DFT results

| formula | symmetry | functional | electronic density of states near the Fermi level (within about 0.2 eV) [states/eV per atom] |
|---|---|---|---|
| PdAl2Si2 | P-3m1 | DFT-PBE | 0.303 |